* bare Mo(110), Cl atom (bonded to 3 Mo of the surface; one of 2 alike) of reacted TaCl5 (split into Cl3Ta (on Mo) and 2 × Cl (on Mo)), coverage 0.89 per nm²: RPBE ΔSCF on r2SCAN+rVV10 geometries (remark: its lab check passed, but had no case like this; other products may be lower) Cl 2p3/2 core-level binding energy relative to EF (calibrated against one experimental peak) 199.46 eV
* clean (0001) surface of ruthenium, Cl atom (bonded to 3 Ru of the surface) of adsorbed atomic Cl, adsorbed at an areal density of 0.99/nm²: RPBE ΔSCF on r2SCAN+rVV10 geometries Cl 2p3/2 core-level binding energy relative to EF (calibrated against one experimental peak) 198.93 eV
* clean (111) surface of iridium, Cl atom (bonded to Al, and to Ir of the surface) of intact adsorbed AlMeCl2, adsorbed at an areal density of 0.98/nm²: PBEsol ΔSCF on r2SCAN+rVV10 geometries (remark: its lab check passed, but had no case like this) Cl 2p3/2 core-level binding energy relative to EF (calibrated against one experimental peak) 198.57 eV
* bare NiSi(010), in the setting Pnma, whose b is the shortest axis, Cl atom (bonded to Mo, and to Ni of the surface) of intact adsorbed MoOCl4, coverage 0.89 per nm²: r2SCAN ΔSCF on r2SCAN+rVV10 geometries (remark: its lab check passed, but had no case like this; the thin slab distorts; the surface is metastable, as it has a lower form; at best metastable, as a reacted form is lower) Cl 2p3/2 core-level binding energy relative to EF (calibrated against one experimental peak) 198.30 eV
* amorphous SiO2 with 4.1 OH per nm², Cl atom (in Cl2Ta; bonded to Ta; accepting an H bond from O) of the adsorbed product of the step O-H* + (O)2TaCl3* → (O)3TaCl2* + HCl (earlier: TaCl5 binds at O-H and loses Cl as HCl, then the grafted group loses Cl as HCl to another O-H), coverage 0.69 per nm²: r2SCAN ΔSCF on r2SCAN+rVV10 geometries (remark: its lab check passed, but had no case like this; one small patch, and a learned potential made the glass; the surface is metastable, as it has a lower form; the product may have lower forms) BE(Cl 2p3/2) relative to E_vac of the surface prior to adsorption (single-line experimental calibration) 204.95 eV
* bare monoclinic-phase HfO2 (-111) substrate, Cl atom (bonded to Zr) of intact adsorbed ZrCl4, adsorbed at an areal density of 0.76/nm²: r2SCAN ΔSCF on r2SCAN+rVV10 geometries (remark: its lab check passed, but had no case like this; partly dissociated, with a bond stretched by over 18%) BE(Cl 2p3/2) relative to E_vac of the surface prior to adsorption (single-line experimental calibration) 203.79 eV
* Si(100)-(2×1), with one H on each dimer atom, Cl atom (bonded to In; one of 3 alike) of intact adsorbed InCl3, coverage 0.85 per nm²: PBEsol ΔSCF on r2SCAN+rVV10 geometries (remark: its lab check passed, but had no case like this; at best metastable, as a reacted form is lower) BE(Cl 2p3/2) relative to E_vac of the surface prior to adsorption (single-line experimental calibration) 203.55 eV
* bare α-Al2O3(0001), Cl atom (bonded to Si, and to Al of the surface; one of 2 alike) of intact adsorbed SiH2Cl2, coverage 0.73 per nm²: PBEsol ΔSCF on r2SCAN+rVV10 geometries (remark: its lab check passed, but had no case like this; at best metastable, as a reacted form is lower) BE(Cl 2p3/2) relative to E_vac of the surface prior to adsorption (single-line experimental calibration) 206.53 eV
* bare, unpassivated (110) RuAl, Cl atom (in Cl3OW; bonded to W, and to Al and 2 Ru of the surface) of reacted WOCl4 (split into Cl3OW (on Al and Ru) and Cl (on Al and Ru)), adsorbed at an areal density of 1.00/nm²: PBEsol ΔSCF on r2SCAN+rVV10 geometries (remark: its lab check passed, but had no case like this; other products may be lower) Cl 2p3/2 core-level binding energy relative to EF (calibrated against one experimental peak) 199.04 eV
* amorphous InGaZnO4 surface with OH at an areal density of 6.9 nm⁻², Cl atom (bonded to Ga of the surface) of reacted SiHCl3 (split into Cl2HSi (on O) and Cl (on Ga)), adsorbed at an areal density of 0.86/nm²: PBEsol ΔSCF on r2SCAN+rVV10 geometries (remark: its lab check passed, but had no case like this; one small patch, and a learned potential made the glass; the surface is metastable, as it has a lower form; other products may be lower) BE(Cl 2p3/2) relative to E_vac of the surface prior to adsorption (single-line experimental calibration) 203.48 eV
* bare, unpassivated (10-10) AlN, Cl atom (bonded to Si, and to Al of the surface) of intact adsorbed SiMe3Cl, adsorbed at an areal density of 1.08/nm²: r2SCAN ΔSCF on r2SCAN+rVV10 geometries (remark: its lab check passed, but had no case like this; at best metastable, as a reacted form is lower) BE(Cl 2p3/2) relative to E_vac of the surface prior to adsorption (single-line experimental calibration) 205.72 eV